Compound & Space group & Case & Functional & Calculated band gap [eV] \\
\hline
Zn₂BeMnTe₄ & I4̄2m, No. 121 & - & r2SCAN+rVV10 & 1.68 \\
Sr₂VSiO₆ & Fm3̄m, No. 225 & no spin & r2SCAN & 0.00 \\